DFT results

| formula | symmetry | case | functional | remark | result | experiment |
|---|---|---|---|---|---|---|
| monoclinic Sr$_6$Ge | P2$_1$/m, monoclinic | - | r²SCAN | - | E$_{form}$ -0.26 eV atom⁻¹ | - |
| tetragonal Sr$_2$Mg$_{12}$Sn$_7$ | I4/mmm, tetragonal | - | r²SCAN | - | theoretical density 3.81 g/cm3; ΔE vs. competing phases -3 meV atom⁻¹; E$_{coh}$ per atom 2.60 eV atom⁻¹; total density of states (TDOS) at E$_F$ 0.01 per eV per atom | - |
| cubic Mn$_4$Co$_8$Ge$_3$P | Pm$\bar{3}$m, cubic | - | r²SCAN | - | V/N 11.3 Å3/atom | - |
| FeCoGe2 | P-31m, #162 | - | r²SCAN | - | V/N 14.1 Å3/atom | - |
| hexagonal scandium(III) fluoride | P6/mmm, hexagonal | - | r²SCAN | - | theoretical density 2.37 g/cm3; ΔE vs. competing phases 9 meV atom⁻¹; E$_{coh}$ per atom 5.91 eV atom⁻¹ | ScF3 (Pm-3m): density = 2.5 g/cm³, cohesive energy = 5.86 eV per atom (heats of formation) |
| tetragonal Al$_2$SbAs | I$\bar{4}$2d, tetragonal | - | r²SCAN | - | E$_{form}$ -0.43 eV atom⁻¹ | - |
| Ni2TiSiO6 | Pna21 | - | r2SCAN+U | - | maximum local magnetic moment 1.68 μB; magnetic polarization J 0.00 T; energy by which FM order is favored over the best competing order -2 meV per magnetic atom | - |
| monoclinic SrZnAl$_2$S$_5$ | P2$_1$, monoclinic | - | r²SCAN | - | E$_{form}$ -1.45 eV atom⁻¹ | - |
| monoclinic Sr$_2$SnWO$_6$ | P2$_1$/c, monoclinic | - | r²SCAN | - | E$_{form}$ -2.51 eV atom⁻¹ | - |
| CaC2-II | C2/c | - | r2SCAN+rVV10 | - | theoretical density 2.24 g/cm3; ΔE vs. competing phases 103 meV atom⁻¹; E$_{coh}$ per atom 6.02 eV atom⁻¹ | density = 2.17 g/cm³ (II, X-ray density) |
| triclinic NbCuSiSb | P1, triclinic | - | r2SCAN+rVV10 | - | theoretical density 6.89 g/cm3; ΔE vs. competing phases 72 meV atom⁻¹; E$_{coh}$ per atom 4.96 eV atom⁻¹; total density of states (TDOS) at E$_F$ 0.28 per eV per atom | - |
| tetragonal MnNb$_{15}$O$_{11}$ | P4/mmm, tetragonal | - | r²SCAN | - | compression modulus 215 GPa | - |
| tetragonal Y$_2$NiRh$_3$Ge$_4$ | P$\bar{4}$m2, tetragonal | - | r²SCAN | the magnetic order is undecided | magnetic moment per atom 0.10 Bohr magnetons per atom | - |
| trigonal Sn$_2$GeAs$_4$ | P3m1, trigonal | - | r2SCAN+rVV10 | - | V/N 26.1 Å3/atom | - |
| rhombohedral Na$_2$Sn$_3$S$_4$ | R$\bar{3}$m, rhombohedral | - | r2SCAN+rVV10 | - | magnetic moment per atom 0.00 Bohr magnetons per atom | - |
| Y7Ge | Fm-3m | - | r²SCAN | - | theoretical density 4.82 g/cm3; ΔE vs. competing phases 277 meV atom⁻¹; E$_{coh}$ per atom 4.12 eV atom⁻¹; total density of states (TDOS) at E$_F$ 0.83 per eV per atom | - |
| hexagonal Cd$_3$CoFeCr$_7$S$_{16}$ | P6$_3$mc, hexagonal | - | HSE | - | calculated minimum direct band gap 1.60 eV | - |
| rhombohedral BiCuP$_2$Se$_6$ | R$\bar{3}$, rhombohedral | - | r2SCAN+rVV10 | - | compression modulus 28 GPa | - |
| tetragonal SrFe$_4$C$_3$ | P4/mmm, tetragonal | - | GGA-PBEsol | - | theoretical density 6.55 g/cm3; ΔE vs. competing phases 121 meV atom⁻¹; total density of states (TDOS) at E$_F$ 0.57 per eV per atom | - |
| hexagonal CoNi | P$\bar{6}$m2, hexagonal | double counting: fixed, bands: pbesol, kelvin: 600 | PBEsol+DMFT at 600 K with a fixed double counting, paramagnetic | - | DMFT bandgap E$_g$ in the PM phase 0.0 eV; DMFT mass enhancement 1/Z 2.19; electronic specific heat coefficient γ per formula unit from dynamical mean-field theory 35.4 mJ/(mol K²); maximum persistent local magnetic moment along one axis in the paramagnetic state (DMFT) 0.90 μB; largest equal-time local moment along one axis in DMFT 1.64 μB | - |
| rhombohedral Mn$_3$CoSi$_4$ | R3, rhombohedral | double counting: fixed, bands: pbesol, kelvin: 600 | PBEsol+DMFT at 600 K with a fixed double counting | - | magnetic-ion PDOS normalized to the total DOS at the poorer DMFT gap edge (0 when the gap is absent or determined by a wide band) 0.00 % | - |
| trigonal CuZn$_3$O$_3$ | P3m1, trigonal | - | r²SCAN | - | theoretical density 5.97 g/cm3; ΔE vs. competing phases 233 meV atom⁻¹; E$_{coh}$ per atom 3.57 eV atom⁻¹; total density of states (TDOS) at E$_F$ 0.14 per eV per atom | - |
| orthorhombic Zn$_2$OTe | Pna2$_1$, orthorhombic | - | r2SCAN+rVV10 | - | calculated minimum direct band gap 1.52 eV | - |
| rhombohedral Ti$_4$C$_3$N | R$\bar{3}$m, rhombohedral | - | r²SCAN | - | V/N 10.0 Å3/atom | - |